Computed values

1. Na₂O (Fm3̄m, no. 225): GGA-PBEsol electron effective mass 0.32 mₑ
2. LaRu₂Si₂ (I4/mmm, no. 139): GGA-PBEsol ρ × λ parallel to the c axis 9.055 10⁻¹⁶ Ω m²